First-principles data

When YInAl2N4 (space group P2/m) is calculated with DFT (PBEsol), the average electron effective mass is 0.31 m_0.